Calculated properties

r2SCAN+rVV10 predicts that C₁₁H₁₀N₂O₂S₂ (#2) has an electron mass (at 10° from [11−1]) of 2.0 m_e, an electron mass (at 12° from [1−10]) of 7.9 m_e and an electron mass (at 17° from [011]) of 9.3 m_e.

r2SCAN predicts that the Co-Ni-Ga compound CoNi₂Ga₆ (#164) has a resistivity times mean free path along worst axis of 10.5 ×10⁻¹⁶ Ω m².

r2SCAN gives the Ru-Pt-Sn compound RuPt₂Sn₄ (#166) a states at Fermi level with spin-orbit coupling of 0.43 per eV per atom.

r2SCAN+rVV10 gives In5GaBr6 (C2/m) a mean Bader charge (In) of 0.70 e, a mean Bader charge (Ga) of 0.65 e and a mean Bader charge (Br) of -0.69 e.

r2SCAN+U shifted to the HSE06 gap predicts that Na₂UV₂O₆ (sodium uranium vanadium oxide) (#12) has a refractive index at 589 nm (along b) of 0.76, a refractive index at 589 nm (perpendicular to the ab plane) of 1.89 and a refractive index at 589 nm (along a) of 2.21.

r2SCAN gives the Ni-Ru-Pt-Al compound NiRu₂PtAl₄ (#166) an interband ε2 (0.5 eV) of 41, an interband ε2 (0.75 eV) of 28, an interband ε2 (1 eV) of 24, an interband ε2 (1.25 eV) of 22, an interband ε2 (1.5 eV) of 19 and an interband ε2 (2 eV) of 15.

r2SCAN+rVV10 predicts that C₄H₄BrKN₂O₃ (#14) has a field gradient Vzz (K) of 0.93 ×10²¹ V/m², a field gradient's asymmetry (K) of 0.78, a quadrupole coupling size (K) of 1.36 MHz, a highest NQR line (K) of 0.746 MHz, a field gradient Vzz (Br) of 3.59 ×10²¹ V/m² and a field gradient's asymmetry (Br) of 0.92.

r2SCAN predicts that the Sr-Ag-Sn compound Sr₂AgSn₆ (#38) has a permittivity at 633 nm (ε1) of -4.1 and a permittivity at 633 nm (ε2) of 18.

r2SCAN gives PbLa₂F₈ (lead lanthanum fluoride) (#12) a volume of 14.4 Å³ per atom.

r2SCAN predicts that the Mn-Zn-Al compound Mn₂ZnAl (#123) has a log moment slope with log volume of 0.82 and a hydrostatic bulk modulus of 86.1 GPa.

r2SCAN gives SrAg2CuF6 (P21/c) a calculated band gap of 1.43 eV.

r2SCAN gives K₂IrF₆ (potassium iridium fluoride) (#164) an electron mass (in the ab plane) of 32 m_e.

r2SCAN+rVV10 predicts that LiAcOI₂ (#129) has a hole mass (in the ab plane) of 0.92 m_e.

r2SCAN shifted to the HSE06 gap gives Sr2CaMoO6 (Fm-3m) an onset of direct absorption at 10 per μm of 4.02 eV, a direct absorption at 589 nm of 0.00 per μm and an efficiency of an ideal solar cell 0.5 μm thick by direct absorption of 0.4 %.

r2SCAN gives Y7Pt5In6Ge3 (P-6) a resistivity times mean free path along worst axis of 211 ×10⁻¹⁶ Ω m².

r2SCAN+SOC gives C₁₇H₁₆HgO₂S₂ (#4) a r2SCAN gap with the coupling of 2.28 eV.